Computed values

rock-salt TiN (space group Fm-3m) by DFT-LDA => density of states within about 0.2 eV of the Fermi level 0.392 states/eV per atom, mean Fermi velocity 7.414 10⁵ m/s, Drude plasma energy (mean over directions) 8.007 eV, resistivity times mean free path, ρλ (mean over directions) 5.859 10⁻¹⁶ Ω m² [measured: plasma energy = 7 eV]
Rh2InSn (space group P4/mmm) by PET-OMAD-S (machine-learned potential) => volume 16.4 Å³/atom
BeGeSb2 (space group I-42d) by HSEsol => theoretical smallest direct gap 0.894 eV
MoPt (space group Amm2) by GGA-PBEsol (remark: without LO-TO splitting) => highest zone-center phonon 228 cm-1
B19 WIr (space group Pmma), -0.8% biaxial strain in the (001) plane by PET-OMat-S (machine-learned potential) => energy relative to the unstrained cell 3.927 meV/atom, mean in-plane stress, positive in tension -5.308 GPa
Zn3Ga3Si2TaO14 (space group P321) by r2SCAN+D3(BJ) => electron effective mass 0.35 m_e
SnCd3Te4 (space group I-42m) by LAK => formation energy -0.44 eV/atom
InSnSb (space group P63mc), +2.4% uniaxial strain parallel to [0001] by r2SCAN+D3(BJ) => density of states within about 0.2 eV of the Fermi level 0.406 states/eV per atom, energy relative to the unstrained cell 2.196 meV/atom, uniaxial stress, positive in tension 1.035 GPa
Cd2Ge2As3P (space group C2) by HISS => theoretical band gap 1.23 eV
HfNb2 (space group P-6m2) by SCAN => volume 19.1 Å³/atom
TiAuGa2 (space group P4/mmm) by DFT-LDA => density of states within about 0.4 eV of the Fermi level 0.483 states/eV per atom
Mn4Co4BiSb3 (space group P-43m) by PET-OMat-S (machine-learned potential) => volume 16.7 Å³/atom